Q: What does rev-vdW-DF2 give for the band of the Si-Si stretch of SiH3 bonded to Si (mixed with the motion of the slab's own bonds; 2 modes per cell) at the reacting site after the step Si2H6(g) → SiH3* + SiH3* (at an adatom and the nearest rest atom (bare Si and bare Si)) on clean Si(111)-2×2 with adatoms (1.5 nm² cell) (remark: the product may have lower forms; less sure, as it couples to atoms that were held)?
A: The intensity-weighted ⟨ν̃_harm⟩ is 462 1/cm.